* 4H-SiC (P63mc), C on Si's site next to Mg on Si's site, 4H polytype, charge 0, spin 1, on the hexagonal site of Si and the quasi-cubic site of Si, about C1 symmetry, nucleus: Si with 4 C at 1.86 to 1.89 Å, 1.86 Å from the atom with the most spin: hybrid DFT (HSE06) (remark: the ground state is unsure) local spin population from Voronoi analysis 0.008 electrons, site-projected net spin of s character (PAW sphere) -0.004 electrons, p contribution to the site's PAW-sphere spin magnetisation -0.009 electrons, d-orbital spin population in the atom's PAW sphere 0.011 electrons
* amorphous indium gallium zinc oxide with an atomic ratio of In:Ga:Zn = 2:1:3, Zn atom (bonded to 4 O; to 5 O without the defect; 3.58 Å from the defect) at interstitial H (charge +1; as a hydroxyl; nearest metals Zn at 2.4 Å, Ga at 2.4 Å, In at 2.4 Å, Zn at 2.6 Å and In at 2.7 Å): DFT (r2SCAN) (remark: such values missed their lab check; a learned potential made the glass; includes a lasting rearrangement of the glass) ⁶⁷Zn C_Q 25.5 MHz, EFG asymmetry parameter η 0.53
* hydroxylated α-Al2O3(0001) (15.3 bridging OH/nm²), band of the scissor of CH2 bonded to C and Zn (one mode per cell) at the reacting site after the step O-SiMe3* + ZnEt2 → O-ZnEt* + SiMe3Et (earlier: SiMe3(NMe2) binds at O-H and loses NMe2 as HNMe2), A_cell = 1.4 nm²: r2SCAN+rVV10 (remark: not checked against measurements; the product may have lower forms) integrated IR absorption intensity per cell, polarised along the surface normal 2.5 km/mol
* α-quartz germanium oxide (P3121, no. 152), Au at the Ge position: G₀W₀@r2SCAN + r2SCAN relaxation energies (remark: spin-orbit coupling matters here, and is left out; less sure for a partly filled d or f shell; a charge may not be stable; the host's gap may be too narrow; not converged with the cell's size; not checked against measurements) (+1/0) defect level above the top of the valence band 2.04 eV
* amorphous indium gallium zinc oxide with an atomic ratio of In:Ga:Zn = 3:2:1, O atom (bonded to 2 In and 1 Ga; 2.82 Å from the defect) at interstitial H (charge -1; as H on metal; nearest metals Ga at 1.6 Å, Zn at 1.8 Å, Ga at 2.9 Å, Ga at 3.2 Å and In at 3.4 Å): HSE06 on r2SCAN geometries (remark: such values missed their lab check; a learned potential made the glass; usually not the lowest form at this charge) oxygen-17 quadrupolar coupling C_Q 6.03 MHz
* monoclinic zirconium oxide, pair made of C at the O position and Al at the Zr position, charge state +1, 3-fold coordinated O site, C1 symmetry: PBEsol at r2SCAN's lattice interatomic distance d_C–O from the defect C, averaged over 2 adjacent O atoms 1.445 Å, interatomic distance d_Al–O from the defect Al, averaged over 2 adjacent O atoms 1.880 Å
* niobium mononitride (P-6m2, no. 187), Pt diffusion via vacancies, substituting for Nb, as a complex with a vacant Nb site: RPBE on r2SCAN geometries (remark: not checked against measurements; activation energies built on it missed their lab check) migration barrier within the (001) plane 2.99 eV, upper bound on the migration barrier for three-dimensional diffusion 3.58 eV, peak energy of the highest impurity–vacancy exchange step, measured from the most strongly bound impurity–vacancy pair 2.69 eV
* hydroxylated monoclinic HfO2(-111), with 2.3 terminal OH, 2.3 bridging OH and 2.3 H2O per nm², one impact of a neutral 50 eV Ar atom, incident along the normal, aimed at a point 0.1 Å from the highest Hf atom, on a line that passes 1.78 Å from O 1.0 Å below the top and 0.10 Å from Hf 2.1 Å below the top, slab at 0 K: RPBE on r2SCAN geometries (remark: not checked against measurements; the pseudopotentials make the closest collision's repulsion too high; one trajectory, not a mean; too near zero to tell its sign) ΔE from the pre-impact slab and free projectile to the relaxed slab and everything that left it, at rest 0.05 eV
* w-aluminum nitride, pair made of Y at the Al position and Hf at the Al position, charge -1, spin 1, about Cs symmetry, nucleus: Al with 4 N at 1.80 to 1.92 Å, 3.27 Å from the atom with the most spin, mean of 2 alike: hybrid DFT (HSE06) (remark: the isotropic part lacks core polarization) smallest-magnitude principal value of the ²⁷Al hyperfine tensor 15.7 MHz, principal ²⁷Al hyperfine coupling of second-largest magnitude 16.7 MHz, largest-magnitude principal component of A(²⁷Al) 18.8 MHz
* the aqueous oxidation of the Ge-H bond of GeH2(GeH3)-H (a cluster model of germanium) by H2O2 with HCl, 3 further explicit waters, etchant at 1 mol/L, its parts already together, one-step oxidation: ωB97M-V/C-PCM//B3LYP-D4 (remark: this method missed its lab check; probably too high, as this functional overestimates saddles with a long O-O bond) Gibbs free energy of the transition state (Ge–O and H–O formation, Ge–H and O–O cleavage) relative to the separated reactants at 25 °C 136.5 kJ mol⁻¹
* indium(III) phosphide (F-43m, no. 216), Se_P at the In core of the 30° Shockley partial dislocation, Burgers vector 1/6⟨112⟩, line along ⟨110⟩, glide plane (111), core structure: glide set, with its core atoms paired along the line, one defect per 16.7 Å of line: dielectric-dependent r2SCAN hybrid on r2SCAN geometries (remark: the same calculation in r2SCAN missed its lab check in Si; includes the potential of a charged line, which depends on the cell) binding energy to the dislocation in charge state +1 (positive = attractive) 0.30 eV
* O vacancy near the interface of HfO2/SiO2 on the Si(110) substrate, 0.9 Å into the amorphous HfO2 from interface 2, the first interface of SiO2 with HfO2, total charge +1, reaction: H in the O vacancy → the vacancy + H on a nearby anion: HISS (remark: one path at one site in one model; not checked against measurements) forward activation energy 3.38 eV
* Si0.5Ge0.5(100)-(2×1), with one H on each dimer atom, etch step (*GeH)(*Si)2Si(OH) + H2O(g) + H2O(g) → (*GeH)(*Si)Si(OH)2 + *SiH + H2O(g) (H2O breaking the Si-Si back bond, with a second H2O as the proton's relay), at the Si that starts bonded to O at 1.66, Si at 2.35, Si at 2.36 and Ge at 2.47 Å, whose 2.36 Å bond breaks, 1.22 nm² cell: transition-state theory on rev-vdW-DF2//r2SCAN+rVV10 (remark: r2SCAN+rVV10 missed its lab check on barriers; one random arrangement of the alloy) log10 of the rate constant in s⁻¹ for reaction from the adsorbed state at 25 °C -11.8, log10 of the rate constant in s⁻¹ for reaction from the adsorbed state at 250 °C -2.1, log10 of the rate constant in s⁻¹ for reaction from the adsorbed state at 600 °C 3.0
* O vacancy near the interface of SiO2 on Si3N4 (model 2), d = 1.3 Å from interface 1 into a-SiO2, local coordination 2 × Si: hybrid DFT (HSE06) (remark: one site in one model) total spin magnetic moment (q = -1) 1 Bohr magnetons, smallest Si-Si interatomic distance across the vacant site (charge state -1) 2.54 Å, largest Hirshfeld-projected spin on any one atom, an Si atom, charge state -1 0.59 Bohr magnetons
* amorphous In-Zn oxide (In:Zn = 5:1), In atom (bonded to 5 O; 3.79 Å from the defect) at an O vacancy holding one H (charge -1; as H on metal; the missing O was bonded to 4 In; nearest metals In at 2.0 Å, In at 2.2 Å, In at 2.3 Å, In at 2.4 Å and Zn at 3.3 Å): HSE06 on r2SCAN geometries (remark: such values missed their lab check, which had only other elements; a learned potential made the glass; it may ionize in a larger cell; metals trap two of the electrons, and in HSE06 such forms are almost never as stable as charge +1) ¹¹⁵In nuclear quadrupole coupling constant (C_Q) -124 MHz
* dissociation of adsorbed CH3CH2I into adsorbed CH2CH2I and H on PF3-precovered Ir(111) (2.9 PF3 per nm²), lateral cell area: 1.03 nm²: RPBE//rev-vdW-DF2 (remark: any barrier to entering the layer is left out) ETS − E(gas-phase reactant) 1.44 eV
* amorphous SiOCN (hydrogen content 11 at.%, cell composition Si40O40N18C10H14), reaction Si-N + CH3OH → Si-OCH3 + H-N of one molecule with one Si-N bond, activated complex, typical bond of 1.72 Å, Si bonded to 2 O and 2 N, leaving N to 3 Si at 122° and 127° to it: r2SCAN+rVV10 (remark: the glass is a bond-switching model; other bonds change too; the attacked bond doesn't fully break) wavenumber of the imaginary mode with the remaining glass immobilised 1161 1/cm, Si–N distance for the scissile bond (attacked to departing atom) 1.86 Å, distance from the molecule-derived O to the attacked Si site 1.99 Å, r(O_mol···H_transferred) 1.25 Å, distance between the leaving-group nitrogen and the transferring hydrogen 1.29 Å
* (101) surface of α-cristobalite SiO2 with 4.9 Q³ silanols/nm², band of the bend of OH bonded to Si (mixed with the Si-O stretch of OH bonded to Si; motion of the slab's own bonds; the lower in wavenumber of 2 such; one mode per cell) at the reacting site after the step O-SiMe3* + [AlMe2(OiPr)]2 → O-Al2Me3(OiPr)2* + SiMe4 (earlier: SiMe3(NMe2) binds at O-H and loses NMe2 as HNMe2), A_cell = 1.6 nm²: r2SCAN+rVV10 (remark: the product may have lower forms) share of the assigned vibration in the band 41 %
* β-gallia (C2/m, no. 12), pair made of H at an interstitial site and a missing Ga atom, 4-fold O-coordinated Ga site, mean distance 1.84 Å, total magnetic moment 1 μB for q = -1 and 0 μB for q = -2, metastable configuration for q = -1: DD-r2SCAN + one-dimensional multiphonon theory with HSE06 coupling (remark: the host also self-traps holes; from an extrapolated curve; such values missed their lab check badly, and real capture can be far faster) direct non-radiative multiphonon capture cross-section for holes at room temperature, defect initially in charge state -2 6.7e-16 cm²
* cubic boron arsenide, Co at an interstitial site, q = +1, 2 unpaired spins: hybrid DFT (HSE06) (remark: from a small supercell, whose images affect the defect strongly) shortest Co–B distance around Co (×4) 2.12 Å, spring constant along the Co–B axis for each of the 4 nearest B atoms 3.4 eV/Å², shortest Co–As distance around Co (×6) 2.47 Å, spring constant along the Co–As axis for each of the 6 nearest As atoms 4.8 eV/Å²
* molybdenum disilicide (I4/mmm, no. 139), free-standing wire, 2 nm across and running along [110],, 106 atoms per unit cell, composition Mo36Si70, T = 300 K, transport along the wire axis: DFT (r2SCAN) (remark: not checked against measurements; magnetic here, unlike the bulk, perhaps spuriously; functionals differ widely on its moments; its moments gain little, and may vanish with more k-points; the k-mesh may miscount a channel) ballistic conductance Gb 8.32 G₀, ballistic conductance per unit cross-sectional area 0.206 ×10¹⁵ S/m², ratio of ballistic conductance per cross-sectional area to that of the bulk 1.83, σ/σ_bulk (same constant τ) 1.04, majority-spin ballistic conductance fraction G_maj/(G_maj + G_min) 54 %
* aqueous cleavage of the Si-O bond of Si(OH)3-OH by water (helped by F⁻), 3 extra explicit H2O, [etchant] = 1 M, associative pathway: LC-ωPBE-D3(BJ)/SMD//B3LYP-D4 (remark: this method missed its lab check) activation free energy at 25 °C (largest rise from the reactants or any earlier minimum) 82.0 kJ mol⁻¹, log10 of the Eyring rate constant per bond (s⁻¹) at 25 °C and 1 M etchant -1.6
* bixbyite-phase In2O3(111) after hydroxylation, with 3.4 OH/nm² in bridging positions, In atom (in C2H6In; bonded to 2 C, and to 2 O of the surface) of the adsorbed product of the step O-H* + InMe3 → O-InMe2* + CH4, surface coverage 0.56 nm⁻²: PBEsol ΔSCF on r2SCAN+rVV10 geometries (remark: not checked against measurements; the product may have lower forms) indium 3d5/2 core-electron binding energy relative to that of In bonded to 3 C in an isolated In(CH₃)₃ molecule -1.77 eV
* Br abstraction from adsorbed Al(N(CH3)2)3Br, yielding Al(N(CH3)2)3* + Br*, on the Al-terminated (110) surface of D023 ZrAl3: rev-vdW-DF2 (remark: this method puts whole depositions too far uphill) ΔrE for separately adsorbed species -0.53 eV